DFT results

Compound & Symmetry & Case & Theory & Remark & Result \\
\hline
Ba2(BO3)Br & P-3m1 & O vacancy, in the growth that favours it most & r2SCAN with HSE06 band edges & further charges may be stable & defect formation energy at mid-gap 0.35 eV \\
HoZrSb & I4/mmm & (001) surface, ending in Ho over Sb & r2SCAN+rVV10 & - & surface energy 1.1 J m⁻² \\
Ga2SbP & #122 & (101)-oriented surface, a half-occupied layer of Ga termination above Sb & r2SCAN meta-GGA & - & unoccupied surface-state position below the conduction band edge 0.59 eV; scalar surface stress ½ Tr f (positive if tensile) 1.3 N/m \\
rutile TiO2 & - & oxygen vacancy defect neighboring a magnesium atom occupying a titanium lattice site & HSE06 hybrid DFT & sensitive to the host's soft mode; the host may rearrange around Mg_Ti–v_O(+2) & binding energy for Fermi level at the host's own trapped hole's level (positive = bound) 0.63 eV \\
ZnIn2TeSe3 & P1 & N on Te's site & r2SCAN+rVV10 with HSE06 band edges & further charges may be stable & transition level ε(0/−) measured from the VBM 0.54 eV; transition level ε(0/−) measured down from the CBM 1.12 eV \\
Cu2MoSe4 & #111 & copper self-interstitial, in the growth limit that most favours this defect & r2SCAN+rVV10 with HSE06 band edges & - & defect formation energy at mid-gap 0.74 eV \\
Sc2CrF8 & #12 & (111)-oriented surface, F termination above F and F & r2SCAN+U & - & scalar surface stress ½ Tr f (positive if tensile) 0.9 N/m \\
Sr6In2N & #225 & (110)-oriented surface, 2 Sr termination above Sr2In2N & r2SCAN meta-GGA & - & magnetization integrated within the sphere around each topmost In atom 0.20 μ_B \\
Lu2Ru0.25Ti1.75O7 & #227 & random mixed crystal & r2SCAN meta-GGA & The cell didn't keep the structure that is given, since the atoms of one kind of site moved 0.18 Å together, so its values are those of a distorted form & formation enthalpy -3.4 eV per atom \\
AlB2-type TiB2 & #191 & neutral boron vacancy defect, boron chemical potential at its upper limit & r2SCAN meta-GGA & - & formation energy 3.4 eV \\
AgCuGeSe3 & #9 & magnesium atom occupying a copper lattice site, in the growth limit that most favours this defect & r2SCAN with HSE06 band edges & further charges may be stable & charge-state +1 formation energy (EF at the VB maximum) 0.06 eV \\
Cu2AlBSe4 & #82 & boron-on-aluminum antisite & r2SCAN with HSE06 band edges & - & luminescence band width at room temperature for capture of a hole by the defect with charge -2 0.27 eV \\
ScTaO4 & #30 & fluorine atom occupying an oxygen lattice site, Wyck. 4c, x/a = 0.19, y/b = 0.21, z/c = 0.29 & HSE06 hybrid DFT & further charges may be stable & transition level ε(+/0) measured from the VBM 4.94 eV; transition level ε(+/0) measured down from the CBM 0.31 eV \\
InTa(PO4)2(SO4) & #9 & tantalum-on-indium antisite, in the growth limit that most favours this defect & r2SCAN with HSE06 band edges & further charges may be stable & charge-state +2 formation energy (EF at the VB maximum) -5.44 eV \\
Ba4HfO6 & #167 & (10-11)-oriented surface, O termination above 2 Ba and, on the other side, Ba termination above O & r2SCAN meta-GGA & - & surface energy γ̄ (mean of top and bottom surfaces) 0.83 J m⁻²; mean surface stress (fxx + fyy)/2 (tension positive) 0.6 N/m \\
Zr5C4N & R-3m & - & r2SCAN meta-GGA & - & V/N 13 Å^3/atom \\